DFT results

When SrLaMnSbO6 in Pc is calculated with r2SCAN+U, the density is 6.25 g/cm³ and the energy above competing phases is -23 meV/atom. We ran PBEsol on Y2Sc3Rh2 in C2/m and found that its volume is 22.0 Å³/atom. We ran r2SCAN+rVV10 on the (10-10) Zr5Sn3C surface in P63/mcm and found that its work function is 4.35 eV. We ran r2SCAN on LuB12 (lutetium dodecaboride) in Fm-3m and found that its shear modulus is 210 GPa and its Young's modulus is 481 GPa. We ran r2SCAN on Na2Al2O(BO3)2 in P-31c and found that its net moment is 0.00 μB/atom. When the (010) surface of CrB-type LaGa in Cmcm is calculated with r2SCAN (remark: on (010), C next to La, O to Ga and La), the energy of CO2's fragments side by side in r2SCAN is -2.53 eV. When the (102) ScZrGe4 surface in Amm2 is calculated with r2SCAN, the surface energy is 1.18 J/m2. We ran r2SCAN on HgAl2S4 in I-4 and found that its energy of formation is -0.99 eV/atom. When MgCN2 (magnesium cyanamide) in R-3m is calculated with DD-RSH-CAM, the calculated band gap by DD-RSH-CAM is 6.82 eV. We ran r2SCAN on Ti2AlB2 in P-6m2 and found that its energy of formation is -0.83 eV/atom. We ran PBEsol on the (11-20) surface of CoNiSi4 in R-3m (no spin) and found that its surface energy is 1.79 J/m2. We ran r2SCAN on Hf2InB in P63/mmc and found that its density is 10.56 g/cm³, its cohesive energy is 5.84 eV/atom and its states at Fermi level is 0.483 per eV per atom. When Sr2CuSi3 in Fmmm is calculated with r2SCAN, the volume is 22.6 Å³/atom. We ran HSE06 on Ca3Zr2O7 in Cmcm and found that its calculated least direct gap is 5.04 eV. Experiment gives InSb (F-43m) a band gap of 0.18 eV (zincblende, 298 K). When InSb (indium antimonide) is calculated with QSGW with the vertex, the band gap by QSGW with the vertex is 0.30 eV and the least direct gap by QSGW with the vertex is 0.30 eV. We ran r2SCAN+rVV10 on ThW2Si2C in P4/mmm and found that its shear modulus is 116 GPa and its Young's modulus is 295 GPa. We ran r2SCAN+rVV10 on LaAg(CO3)2 in Pmc21 and found that its volume is 12.4 Å³/atom. We ran HSE06 on CaZrO3 (calcium zirconate) in R3c and found that its calculated least direct gap is 6.18 eV. We ran r2SCAN on the (10-10) Ti2InN surface in P63/mmc and found that its adsorption energy of H by r2SCAN is -0.551 eV. We ran PBEsol on LiTa11Si24 in C2 and found that its calculated band gap is 0.00 eV. When BaScO3 in Pm-3m is calculated with r2SCAN, the shear modulus is 49 GPa and the Young's modulus is 131 GPa. We ran r2SCAN+rVV10, against HSE06's band edges on B on C's site in AlC3NS2Cl5 in P-1 and found that its defect's deepest level, from the nearer band edge is 0.16 eV and its defect's donor level, below the conduction-band bottom is 1.24 eV. We ran r2SCAN on In in dilute solid solution in body-centered cubic tantalum and found that its heat of solution of In on Ta's site is 0.05 eV, its heat of solution of In on Ta's site at saturation is 0.11 eV and its change of volume by one atom of In on Ta's site is 2.8 Å³. We ran PBEsol on the (105) Th5AsSe4 surface in Immm and found that its surface energy is 0.80 J/m2. We ran r2SCAN on a neutral O monovacancy in Sr6YGa(BO3)6 in R-3 and found that its change of the net moment by a vacancy is 0.00 μB. We ran r2SCAN on Pr17Dy6YO36 in P1 (remark: 4f moments left out) and found that its net moment is 0.00 μB/atom. When MgScAlO4 in R3m is calculated with HSE06, the calculated least direct gap is 6.13 eV, the density is 3.54 g/cm³ and the energy above competing phases is 53 meV/atom. We ran r2SCAN on LiEuAg2P2 in P-3m1 and found that its density is 6.59 g/cm³, its energy above competing phases is 16 meV/atom, its cohesive energy is 3.37 eV/atom and its states at Fermi level is 0.50 per eV per atom. When a neutral O monovacancy in Na2SiTeO6 in R3 is calculated with HSE06, the change of the net moment by a vacancy is 0.00 μB. We ran r2SCAN on Fe5(PO4)4 in P-1 and found that its largest atomic moment is 3.65 μB, its magnetisation is 0.00 T and its lead of parallel spins over the best other order is -35 meV per magnetic atom. When Mo4N3 in C2/m is calculated with r2SCAN, the shear modulus is 156 GPa and the Young's modulus is 404 GPa. We ran r2SCANh on ordered Zr0.5Ti0.5S2O8 in P-3 (spin-unpolarized) and found that its density is 3.06 g/cm³.